DFT results

ditantalum nitride (P3̄1m), Rh diffusing interstitially / DFT-r2SCAN / Bader charge on Rh in the most stable configuration -1.24 e / Rh magnetic moment in the lowest-energy configuration 0 μB / relaxation volume in the lowest-energy state 16.2 Å3 / d_min(Rh-Ta) in the lowest-energy configuration 2.41 Å / d_min(Rh-N) in the lowest-energy configuration 2.60 Å
rhodium interstitial in amorphous Si₄O₅N₂, defect charge 0, ensemble average over cells / DFT-r2SCAN (remark: a learned potential made the glass) / atoms-in-molecules charge of Rh in the pre-migration state -0.07 e / total spin magnetic moment at the initial NEB endpoint 1 μB / nearest-neighbor distance of Rh in the initial state of migration 2.03 Å / lattice strain energy of the amorphous network before the migration jump 2.91 eV
IrAl (Pm3̄m), vacancy-mediated migration of Rh, substitutional on the Al site, paired with V_Al / DFT-r2SCAN / Bader charge on Rh in the most stable configuration -0.17 e / Rh magnetic moment in the lowest-energy configuration 0.58 μB / relaxation volume in the lowest-energy state -4.4 Å3 / d_min(Rh-Ir) in the lowest-energy configuration 2.64 Å / d_min(Rh-Al) in the lowest-energy configuration 2.92 Å
tantalum carbide (Fm3̄m), vacancy-mediated migration of Rh, substitutional on the Ta site, paired with V_Ta / DFT-r2SCAN / net Bader charge of the Rh atom in the transition state 0.22 e / local magnetic moment on Rh in the transition state 0 μB / relaxation volume at the saddle point 5.6 Å3 / shortest Rh–C separation in the transition-state geometry 2.00 Å